First-principles data

Crystal & Symmetry & Theory & Softest optical mode frequency at q = 0 (negative if unstable) [cm^-1] \\
\hline
KTiF5 (potassium titanium fluoride) & Immm & DFT-LDA & -36.51 \\